Computed values

r²SCAN run on Pt8Ni2Cr (C2/m) finished: spontaneous magnetization = 0.016 T, spin polarisation P(EF) = -38 %